With MACE-MPA-0 (machine-learned potential), we obtain for TiV3Co4Ge4 (Pm) a ΔE_f of -0.39 eV atom⁻¹.

With MS1, we obtain for Mn5Au3 (P4/mmm) (remark: not the ground state; doubtful: it includes the strain energy of another functional's geometry) a ΔE_f of -0.08 eV atom⁻¹.